Simulation summary

LDA predicts that cubic Rb2PdCuF6 (space group Fm-3m, cubic) (at the lattice parameters of Rb2PdAgF6) has a magnetic moment of 0.00 μB/atom.